Calculated properties

* Ca2Fe2O5 (No. 62): r²SCAN enthalpy of formation -2.42 eV per atom; vs measured: formation enthalpy = -511.3 kcal/mol (298 K)